First-principles data

r²SCAN+rVV10 gives a C atom (in C5H5Hf; bonded to H, 2 C and Hf; one of 5 alike) of the adsorbed product of the step O-H* + (O)2Hf(C5H5)(NMe2)* → (O)3Hf(C5H5)* + HNMe2 (earlier: HfCp(NMe2)3 binds at O-H and loses NMe2 as HNMe2, then the grafted group loses NMe2 as HNMe2 to another O-H) on OH-terminated amorphous SiO<sub>2</sub> (4.1 OH nm⁻²) (θ = 0.69 nm⁻²) (remark: one small patch, and a learned potential made the glass; the surface is metastable, as it has a lower form; the product may have lower forms) a length of the C–H bond of 1.08 angstrom, a shortest C–C bond of 1.41 angstrom, a largest bond length d(C–C) of 1.42 angstrom, a length of the C–Hf bond of 2.50 angstrom and a height relative to the topmost heavy atom of the surface before adsorption of 2.1 angstrom. r2SCAN meta-GGA predicts that the C<sub>O</sub>-H<sub>i</sub> associate in m-HfO<sub>2</sub> (defect charge -1, O site with CN = 4, C1 point symmetry) has a C-H bond distance at the defect site of 1.107 angstrom and a net spin magnetic moment of 0 μ_B. r²SCAN+rVV10 gives a C atom (bonded to 3 H and N; one of 4 alike) of intact adsorbed SiMe2(NMe2)2 on amorphous Al2O3 with 7.2 OH per nm² (coverage 0.90 per nm²) (remark: one small patch, and a learned potential made the glass; the surface is metastable, as it has a lower form) a length of the C–H bond of 1.09 angstrom, a length of the C–N bond of 1.50 angstrom and a height relative to the topmost heavy atom of the surface before adsorption of 0.7 angstrom. r²SCAN+rVV10 gives a C atom (in C5H13AlO; bonded to 3 H and C; one of 2 alike) of reacted AlMe2(OiPr) (inserted into a surface Si-Si bond) on Si(100)-(2×1) with two H atoms per dimer, one at each end (θ = 0.85 nm⁻²) (remark: other products may be lower) a length of the C–H bond of 1.09 angstrom, a C–C bond length of 1.51 angstrom and a height relative to the topmost heavy atom of the surface before adsorption of 2.9 angstrom. r²SCAN+rVV10 predicts that a C atom (in C2H6Ga; bonded to 3 H and Ga; one of 2 alike) of the adsorbed product of the step GaMe3 → GaMe2* + Me* on bare Ir(111) slab (θ = 0.98 nm⁻²) (remark: the product may have lower forms) has a length of the C–H bond of 1.09 angstrom, a length of the C–Ga bond of 1.99 angstrom and a height relative to the topmost heavy atom of the surface before adsorption of 3.3 angstrom. r²SCAN+rVV10 gives a C atom (in C14H17Ru; bonded to H, 2 C and Ru, and to Ru of the surface) of the adsorbed product of the step Ru(EtCp)2 → C14H17Ru* + H* (Ru(EtCp)2 dissociates at a C-H bond of an ethyl's CH3) on Ru(0001)-(2×2) with 0.25 ML of O in hcp sites (θ = 0.99 nm⁻²) (remark: the product may have lower forms) a length of the C–H bond of 1.12 angstrom, a C–C bond length of 1.45 angstrom, a length of the C–Ru bond of 2.18 angstrom, a distance from adsorbate C to the bonded surface Ru atom of 2.50 angstrom and a height relative to the topmost heavy atom of the surface before adsorption of 1.3 angstrom.